* F-covered bixbyite In2O3(111) with 3.4 F atoms per nm², ligand transfer F* + Al(CH3)3 → CH3* + AlF(CH3)2, which hands CH3 to a top In atom (originally bonded to 3 O and 3 F; already with 2 CH3 in place of as many F; already 2.7 Å from its original site), 1.78 nm^2 surface supercell: r2SCAN+rVV10 Bader charge of the reacting In at the TS 1.36 e, Bader charge of the reacting F at the TS -0.81 e, Bader charge of the reacting Al at the TS 2.41 e, Bader charge of the reacting C at the TS -0.44 e
* otherwise clean InSb(110) surface, reaction C2H5* → H* + C2H4(g) (β-hydride elimination; the group's β H atom goes to a surface Sb atom that is three or more bonds from its site) at two bonded surface atoms (In-C2H5 and bare Sb), periodic surface cell, 1.80 nm²: r2SCAN+rVV10 net Bader charge of the reacting In atom at the saddle point 0.63 e, net Bader charge of the reacting Sb atom at the saddle point -0.19 e, net Bader charge of the reacting H atom at the saddle point -0.18 e
* clean (10-10) surface of InN, reaction GaCl3(g) → GaCl2* + Cl* (dissociative adsorption; GaCl2 goes to the In atom and Cl to the N atom) at two top atoms that face each other across a trough (bare In and bare N), periodic surface cell, 1.61 nm²: r2SCAN+rVV10 (remark: a carrier lies partly on the slab's underside) net Bader charge of the reacting In atom at the saddle point 1.51 e, net Bader charge of the reacting N atom at the saddle point -1.06 e, net Bader charge of the reacting Ga atom at the saddle point 1.54 e, net Bader charge of the reacting Cl atom at the saddle point -0.23 e
* bare InAs(110), etch step COF2(g) → COF (on 1 As) + F (on 1 In) (COF2 breaking its C-F bond), 1.57 nm² cell: r2SCAN+rVV10 (remark: the saddle covers only a later part of the step) Bader charge of the reacting In at the TS 0.84 e, Bader charge of the reacting As at the TS -0.47 e, Bader charge of the reacting C at the TS 1.74 e, Bader charge of the reacting F at the TS -0.66 e